C_O in the TaN(001)/a-Al₂O₃/TaN(001) stack with 4.8 excess O per nm², interface 1, 2.1 Å from the electrode's outermost plane, site bonded to 2 Al and 1 Ta, 8.0×10¹³ /cm² by DFT-r2SCAN (remark: one site in one model) → number of electrons transferred from the defect to the electrode (Bader) -0.27, shortest bond distance from the C atom, to a neighboring Ta 1.82 angstrom, QTAIM atomic charge of C -1.83 e
amorphous mixed oxide of indium, gallium and zinc in the atomic proportions 3:1:2, O atom (bonded to 2 In and 1 Ga; 2.82 Å from the defect) at an O vacancy (charge +2; the missing O was bonded to 3 In and 1 Zn; nearest metals In at 2.4 Å, In at 2.5 Å, In at 2.6 Å, Zn at 2.8 Å and In at 3.5 Å) by LAK on r²SCAN geometries (remark: such values missed their lab check; a learned potential made the glass) → NQCC C_Q for ¹⁷O 4.96 MHz
low-density non-crystalline InGaZnO₄ (mass density 4.75 g/cm³), O atom (bonded to 1 In and 2 Ga; 3.19 Å from the defect) at interstitial H (charge -1; as H on metal; nearest metals Zn at 1.7 Å, In at 2.2 Å, In at 2.2 Å, Ga at 2.9 Å and In at 3.3 Å) by LAK on r²SCAN geometries (remark: such values missed their lab check; a learned potential made the glass; usually not the lowest form at this charge; includes a lasting rearrangement of the glass) → NQCC C_Q for ¹⁷O 3.33 MHz
gaseous TaEt, name: ethyltantalum by ωB97M-V//ωB97X-D3(BJ) → ΔE_elec (quintet − triplet) 0.51 eV
trigonal YOF, F-site H (H_F) by r²SCAN with HSE06 band edges (remark: the carriers may be the host's own; a charge may not be stable) → minimum stable charge state -2 e
amorphous SiO2 with 4.1 OH per nm², reaction [C2H3O2]* + WF6 → F* + [C2H3O2]WF5 at a full inhibitor layer of acetic acid (bound by AcOH + OH* → C2H3O2* + H2O; 3.4 per nm²), 1.45 nm² cell, gas at 10 Pa by transition-state theory on HSE06-D3(BJ)//r²SCAN+rVV10 (remark: not checked against measurements; an unconfirmed saddle; one patch of a glass that a learned potential made; the slab has a lower form; with estimated vibrations) → Ea(from adsorbed state, 400 °C) in the Arrhenius rate law 1.52 eV, log10 k_fwd (k_fwd in s⁻¹, adsorbed reactant) at 400 °C -0.8, log10 of the rate constant of the reverse reaction in s⁻¹ at 400 °C -3.1, log10 of the reaction probability per surface collision at 400 °C -13.9
H-loss channel forming O₂CH⁻ in DEA to gaseous HCOOH, parent molecule: formic acid by B2GP-PLYP-D3(BJ)//ωB97X-D3(BJ) (remark: not checked against measurements) → thermodynamic threshold energy at 0 K 1.17 eV
HCl adsorption on GaN(0001) covered by OH on 0.75 and H₂O on 0.25 of the top Ga atoms, 0.95 intact molecules per nm² by r²SCAN+rVV10 (remark: the slab has an unscreened polarization field; the surface is metastable, as it has a lower form; at best metastable, as a reacted form is lower in r2SCAN+rVV10) → deformation energy of the surface 0.19 eV, adsorbate contribution to the deformation energy 0.15 eV, interaction energy of the deformed adsorbate and surface -0.81 eV, ΔEc,nl on adsorption (nonlocal dispersion term) -0.12 eV, ΔZPE of adsorption 0.05 eV, highest adsorbate harmonic frequency 1658 1/cm
tetragonal (P42/nmc) phase of Hf₀.₅Zr₀.₅O₂ doped with Sr on 3.12% of cation sites, with 1.56% of the O sites vacant for charge compensation, Zr₁₆Hf₁₅SrO₆₃ SQS supercell, one configuration, matched to the polar phase's (001) plane at -2% biaxial strain, own lowest-energy orientation by r²SCAN+rVV10 (remark: not checked against measurements) → average ion-clamped dielectric constant ε∞ 4.88
N substituting for one Ti atom at a depth of 3.8 Å in Si/Ti-terminated Ti₅Si₃(0001), off-site relaxation of N by rev-vdW-DF2 → N height above the topmost atoms of the clean surface -4.48 angstrom, off-site displacement of N 1.35 angstrom, nearest N–Si separation 1.80 angstrom, nearest N–Ti separation 2.01 angstrom, Bader effective charge of N -1.73 e, largest atomic displacement in the host lattice 0.41 angstrom
fluorine incorporated in place of oxygen in an amorphous oxide of In, Ga and Zn in the atomic ratio 2:3:1, O site originally coordinated by Ga (1.83 Å) and two In (2.01 and 2.33 Å) by HSE06 (relaxed in HSE06) (remark: a learned potential made the glass; not checked against measurements; one site in one model) → V_O filling energy per ½F₂ (charge 0 vacant, +1 occupied, εF at the CBM, negative if energy is released) -3.20 eV, V_O filling energy per ½F₂ (charge +2 vacant, +1 occupied, εF at the CBM, negative if energy is released) -5.13 eV
(221) twin plane in monoclinic HfO₂ by DFT-HSE06 (remark: not checked against measurements) → W_sep 1.55 J/m²
Al on Ga's site with added F near the interface of amorphous SiO2 on amorphous InGaZnO4 (model 2), 6.4 Å into the amorphous InGaZnO4 from interface 1 by HISS (remark: one site in one model; shallow levels aren't counted; the passivant doesn't stay bonded at the defect; includes a wider rearrangement of the stack; a charge that is stable in HSE06 wasn't tried in r2SCAN; its depth differs with its charge) → thermodynamically stable charge state with EF at the valence band maximum of amorphous InGaZnO₄ 3 e, q at EF = E_CBM of amorphous InGaZnO₄ -1 e
Si(100)-(2×1):H with H–Si–Si–H dimers, C atom (in C5H5Ru; bonded to H, 2 C and Ru; one of 5 alike) of the adsorbed product of the step Si-H* + RuCp2 → Si-Ru(C5H5)* + CpH, surface coverage 0.85 nm⁻² by r²SCAN ΔSCF on r²SCAN+rVV10 geometries (remark: its lab check passed, but had no case like this; the product may have lower forms; less sure, as electrons probably drifted into a level that the hole pulls down) → binding energy Eb of the carbon 1s level with respect to the vacuum level of the surface without adsorbates (calibrated to one measured line) 289.74 eV
InGaZnO4 (R3m) with Be on 25% of the Zn sites (3.1×10²¹ cm⁻³), crystal with Ga and Zn in separate layers, periodic array of neutral dopants, at the undoped r2SCAN lattice, no spin-orbit coupling by HSE06 on r²SCAN geometries (remark: not checked against measurements) → dopant scattering strength for electrons 2.69 eV from the band edge at scattering vector 1.12 Å⁻¹, as rms matrix element times cell volume 18 eV Å³
gaseous LaCl3(OMe2)⁻, doublet, anion of: trichloro(dimethyl ether)lanthanum by ωB97X-D3(BJ) → largest Cl–La–O bond angle 172 degrees
beta-Si₃N₄, vacancy–O complex (V_N–O_N), charge 0, on the N site with 3 Si at 1.73 Å and the N site with 3 Si at 1.73 to 1.74 Å, atom: O with 2 Si at 1.65 Å, part of the defect by DFT-r2SCAN (remark: the vacancy's electrons may be shared out unevenly) → QTAIM atomic charge of O in the ground state -1.64 e
amorphous In-Ga-Zn oxide (In:Ga:Zn = 1:1:4), O atom (of a hydroxyl; neighbours Ga at 1.94 Å (which has 5 O), Zn at 2.03 Å (4 O); H at 0.968 Å; 0.97 Å from the defect) at interstitial H (charge +1; as a hydroxyl; nearest metals Ga at 2.5 Å, Zn at 2.5 Å, Zn at 2.6 Å, Zn at 2.7 Å and In at 2.8 Å) by r²SCAN with half a core hole (remark: such values missed their lab check; a learned potential made the glass) → change in oxygen K-edge X-ray absorption onset energy from that of the same atom without the defect 2.01 eV, ΔE_centroid (O K-edge XAS, relative to the same atom without the defect) 1.20 eV
step in which adsorbed CH₂C(O)CHC(CH)O and adsorbed O react to give adsorbed CH₂C(O)CHC(C)O and adsorbed OH on Mo(111) by harmonic transition-state theory on optB88-vdW//rev-vdW-DF2 (remark: the same calculation in rev-vdW-DF2 missed its lab check on barriers) → log10(kf/s⁻¹) at 200 °C, per site at unit coverages 1.3, log10(kf/s⁻¹) at 300 °C, per site at unit coverages 3.3, log10(kf/s⁻¹) at 400 °C, per site at unit coverages 4.8, log10 of the backward rate constant in site⁻¹ s⁻¹ at 300 °C and unit coverages 2.9
gas-phase reaction MoCl5 + SiH(OSiH3)3 → MoHCl4 + SiCl(OSiH3)3, second reactant: a molecular model of a hydride; surface modeled: silica by ωB97X-D3(BJ) → bond length r(Mo–Cl) (reactant 1, reacting bond) 2.28 angstrom, Mayer bond order of the reacting Mo-Cl bond in the first reactant 1.13, Hirshfeld atomic charge on molybdenum in reactant 1 0.65 e, R_Si–H (reacting bond in reactant 2) 1.47 angstrom, Si–H Mayer bond order in the second reactant (reacting bond) 0.97, reaction-site Si charge in the second reactant from Hirshfeld population analysis 0.56 e
clean W(110), reaction Hf(OtBu)4 → Hf(OtBu)3* + OtBu* (Hf(OtBu)4 = tetrakis(tert-butoxo)hafnium), surface cell area 1.48 nm² by r²SCAN+rVV10 (remark: crowded by its periodic images) → dTS(Hf–O) of the bond cleaved in the reaction 3.37 angstrom, minimum possible magnitude of the transition state's imaginary frequency 122 1/cm
C in Fd3̄m, no. 227, substitutional Al atom (Al_C), charge +1, spin 1, about C3v symmetry, nucleus: C with 3 C at 1.49 to 1.50 Å and 1 Al at 1.81 Å, with the most spin, mean of 3 alike by DD-PBE0 on HSE06 geometries (remark: probably depends on the cell's size) → ¹³C isotropic hyperfine parameter a_iso 11.6 MHz, ¹³C anisotropic hyperfine parameter b (A∥ = a + 2b) 14.0 MHz, Voronoi spin population of the atom 0.226 electrons
interstitial O in amorphous Ga-Zn-O with an Ga/Zn atomic ratio of 1/1, at a site where it rests at charge 0 as a peroxide ion, with O bonded to Ga at 1.94 Å, Zn at 2.05 Å, Zn at 2.06 Å, and O bonded to Zn at 1.95 Å, Zn at 2.33 Å, Zn at 2.41 Å, Fermi level at the conduction band minimum, against ½O2 by DFT-HSE06 (remark: a learned potential made the glass; not checked against measurements, and a related check on crystals missed; a single hole may be bound too weakly; one site in one model) → formation energy at charge -1 0.02 eV
aqueous equilibrium [Ce(H2O)9]⁴⁺ + H2PO4⁻ ⇌ [Ce(H2PO4)(H2O)8]³⁺ + H2O, ligand, in any protonation state: phosphate by r²SCAN-D4/SMD//B3LYP-D4 with 12 explicit outer waters (remark: the same calculation in ωB97M-V/SMD missed its lab check; the method's mean absolute error on like measurements is 1.9 log units) → log stability constant (log₁₀ K) at 25 °C 1.3
clean Cu(111), reaction [C6H6N]* + HfCp2Cl2 → Cl* + [C6H6N]Hf(C5H5)2Cl (HfCp2Cl2 = dichlorobis(cyclopentadienyl)hafnium) at a full inhibitor layer of aniline (bound by aniline → C6H6N* + ½ H2; 5.4 per nm²), surface cell area 1.48 nm² by rev-vdW-DF2//r²SCAN+rVV10 (remark: not checked against measurements; a surface atom is drawn up, over an unknown barrier) → ΔE_rxn (separated reactants → adsorbed products) 0.36 eV, reaction energy from the separated reactants to the separated products 1.44 eV
BN in F4̄3m, no. 216, B-site P (P_B), charge state +1, 1 unpaired electron, free-carrier scattering neglected, defect concentration 1 × 10²⁰ cm⁻³ by PBEsol (partly with r²SCAN force constants) + T-matrix and Boltzmann transport (remark: the same calculation in r2SCAN missed its lab check on dopants that give free carriers; the defect's scattering is probably a little low; leaves out scattering by the defect's spin or reorientation) → avg. phonon-defect relaxation rate 1/τ_def (f = 3 THz) 0.12 ns⁻¹, avg. phonon-defect relaxation rate 1/τ_def (f = 4 THz) 0.39 ns⁻¹, avg. phonon-defect relaxation rate 1/τ_def (f = 6 THz) 2.5 ns⁻¹, avg. phonon-defect relaxation rate 1/τ_def (f = 8 THz) 13 ns⁻¹, avg. phonon-defect relaxation rate 1/τ_def (f = 12 THz) 180 ns⁻¹, avg. phonon-defect relaxation rate 1/τ_def (f = 16 THz) 120 ns⁻¹
wurtzite GaN with 4.17% Zn and 4.17% Ti on the cation sublattice, cell and ions relaxed to zero stress, single Ga₄₄Zn₂Ti₂N₄₈ SQS cell by DFT-r2SCAN (remark: the same calculation in r2SCAN+rVV10 missed its lab check) → ε∞ (E ⊥ c) 5.54, ε∞ (E ∥ c) 5.75
Ir(111)-(2×2)-O (θ = 1/4, fcc sites), O atom (in C6H15O3Si; bonded to C and Si; one of 2 alike) of reacted Si(OEt)4 (split into C6H15O3Si (on Ir and O) and C2H5O (on Ir)), surface coverage 0.98 nm⁻² by PBEsol ΔSCF on r²SCAN+rVV10 geometries (remark: not checked against measurements; other products may be lower) → core-level O 1s binding-energy shift (relative to O bonded to C and Si in gaseous Si(OEt)4, after adding the adsorbate-free surface's work function) -0.45 eV
O vacancy with 2 La substituting for 2 neighboring Hf near the a-HfO₂/a-In₂O₃ interface, 2.0 angstroms inside the HfO₂ (amorphous) from interface 1 by DFT-HSE06 (remark: one site in one model; a lower structure may be missing; a hybrid's energy for a metal is a doubtful reference; not checked against measurements) → passivation reaction energy (negative if exothermic) exchanging atoms with double hcp La and hcp Hf (Fermi level at mid-gap of amorphous In2O3) 4.77 eV
amorphous indium zinc oxide with an atomic In:Zn ratio of 1:3, In atom (neighbours O at 2.16, 2.18, 2.18, 2.20, 2.23 and 2.34 Å; nearest metal Zn at 3.03 Å), melt-quench model no. 4, without defects by r²SCAN ΔSCF (remark: not checked against measurements; a learned potential made the glass) → In 3d core-level binding energy shift relative to the In average in the defect-free film -0.04 eV
regular Al-O bonding site near the all-amorphous interface of Al₂O₃ on In₃GaZn₂O₈, 0.0 Å into the amorphous Al2O3 from interface 1, total charge 0, reaction: among the atoms of Al-O + H2, a step that breaks In-O, In-O, Zn-O, O-Al, O-Al, Al-O and H-H and forms Ga-H, Ga-O, In-H, Zn-O, Zn-O, O-Al, O-H and Al-O by DFT-r2SCAN (remark: one path at one site in one model; may include a change elsewhere in the stack; not checked against measurements) → EIS relative to neutral site + H₂(g) 0.65 eV, final-state energy relative to the isolated neutral site and gas-phase H₂ 1.03 eV
NiSi in Pnma, no. 62, B hopping between interstitial positions, rate-limiting transition state for 3D diffusion, B with 2 Ni and 2 Si neighbors by DFT-r2SCAN → lower vibrational energy ħω of B perpendicular to the migration path (host atoms fixed) 82 meV, ħω of B (stiffer of two modes perpendicular to the path, fixed host) 114 meV